First-principles data

triclinic ScTi9N9 (scandium titanium nitride) (space group #2)
functional: DFT (r2SCAN)
computed band gap: 0.00 eV

Pna21 BiInO3(010) on F-43m ZnTe(110)
functional: r²SCAN+rVV10
W_sep: 1.00 J/m2
shortest nearest-neighbor distance across the interface: 1.94 angstrom
dipole potential step across the interface: -0.292 eV

β-Ga2O3/β-AlGaO3 on β-Ga2O3(001)
functional: a dielectric-dependent hybrid+SOC
remark: this method failed a lab check: barrier for holes
valence-band offset (first layer minus the second layer): 0.140 eV

Pnma PtSi(101) on Pnma YScO3(100)
functional: r²SCAN+rVV10 with HSE06 band edges
remark: this method failed a lab check: a barrier's change between two metals on one substrate
Schottky barrier to the conduction band: 2.83 eV
Schottky barrier to the valence band: 3.47 eV

I41/amd Mg2NF(001)/F-43m InP(100) stack
functional: r²SCAN+rVV10
W_sep: 1.21 J/m2
shortest nearest-neighbor distance across the interface: 2.23 angstrom
dipole potential step across the interface: -1.17 eV

Cd(0001) on NaCl(001) (rock salt structure)
functional: r²SCAN+rVV10
remark: this method failed a lab check: a work of adhesion's change between two substrates
W_sep: 0.270 J/m2
work of adhesion (capped at twice the metal surface energy): 0.267 J/m2
wetting angle: 115 °

R-3m RbHoO2(0001) on I-42d MgGeP2(100), fit 2
functional: r²SCAN+rVV10
W_sep: 0.414 J/m2
shortest nearest-neighbor distance across the interface: 3.50 angstrom
dipole potential step across the interface: -4.00 eV

Fm-3m Au(111)/Fd-3m La2Zr2O7(110) stack
functional: r²SCAN+rVV10
remark: this method failed a lab check: work of separation
W_sep: 0.619 J/m2